Simulation summary

r2SCAN run on Mg2ZnP2 (#156) finished: average QTAIM charge of Mg = 1.66 e, average QTAIM charge of Zn = 0.54 e, average QTAIM charge of P = -1.93 e
r2SCAN run on Li2CeN2 (#164) finished: average QTAIM charge of Li = 0.86 e, average QTAIM charge of Ce = 1.96 e, average QTAIM charge of N = -1.84 e
r2SCAN run on ordered Hf0.5Zr1.5N (#164) finished: magnetic moment per atom = 0.1 μB per atom
r2SCAN run on ScRuPtIn (#216) finished: average QTAIM charge of Sc = 1.61 e, average QTAIM charge of Ru = -0.77 e, average QTAIM charge of Pt = -1.41 e, average QTAIM charge of In = 0.58 e
r2SCAN+U shifted to the HSE06 gap run on Cr2Ti3Sn(PO4)6 (#1) finished: long-wavelength refractive index = 1.82, clamped-ion dielectric permittivity ε(∞) = 3.31, index of refraction at 589 nm = 1.78, double refraction at long wavelengths = 0.175, double refraction for 589 nm light = 0.128, absorption threshold for vertical transitions at α = 1 μm⁻¹ = 1.59 eV
r2SCAN run on SmRe4Si2 (#136) finished: bare Drude plasma energy = 3.83 eV, minimum principal-axis bare plasma energy ħω_p,min = 3.22 eV, percentage of solar radiation absorbed by an opaque slab = 48 %, T_vis of a 10 nm film = 20 %, avg. Im ε_inter for λ from 800 to 2500 nm = 19
r2SCAN run on AcNpPO2 (#63) finished: DOS at the Fermi level (SOC included) = 0.01 per eV per atom
r2SCAN run on Co3Rh2 (#139) finished: heat of formation = 0.0 eV/atom